According to r2SCAN+rVV10, monoclinic ordered Ga<sub>0.25</sub>Al<sub>0.75</sub>N in Cm (atomic ordering with P3m1 symmetry) (remark: doubtful: it includes the strain energy of another functional's geometry) has a total energy with respect to the Pm configuration with 38% unlike-atom pairs of 1.769 meV atom⁻¹.
According to PBEsol, monoclinic ordered Ga<sub>0.75</sub>Al<sub>0.25</sub>N in Cm has a total energy with respect to the Pm configuration with 38% unlike-atom pairs of 0.592 meV atom⁻¹.